Calculated properties

Compound & System & Method & Remark & log10 of the ratio of the uptake rate on H-terminated Ge to that on SiO2 at 400 °C & log10 of the ratio of the uptake rate on H-terminated Ge to that on SiO2 at 500 °C & log10 of the ratio of the uptake rate on H-terminated Ge to that on SiO2 at 600 °C \\
\hline
Ge(100)-(2×1), with one H on each dimer atom versus amorphous SiO2 with 4.1 OH per nm² & initial uptake of B2H6 with no inhibitor, precursor at 10 Pa & transition-state theory on rev-vdW-DF2//r²SCAN+rVV10 (no better than guessing on published processes) & this method missed its lab check on sticking probabilities; first steps on ideal surfaces, not a film's selectivity; one patch of a glass that a learned potential made; the slab has a lower form; this approach missed its lab check on selectivity; uptake on H-terminated Ge is rough & -3.0 & -2.5 & -2.1 \\